| Compound | Case | Functional | Remark | O-Si bond distance [Å] | O–Hf(ads) bond length [Å] | Accepted H-bond length (H···acceptor, O donor) [Å] |
|---|---|---|---|---|---|---|
| am-SiO2 with a surface OH concentration of 4.1 per nm² | surface O atom (bonded to Si, and to Hf of the adsorbate; accepting an H bond from O; 0.4 Å below the adsorbate-free surface's top heavy atom) beside reacted Hf(NEtMe)4 (turned into C12H33HfN4 (with H from the slab, on O)), surface concentration Γ = 0.69 nm⁻² | r2SCAN+rVV10 | one small patch, and a learned potential made the glass; the surface is metastable, as it has a lower form; other products may be lower | 1.59 | 2.22 | 1.54 |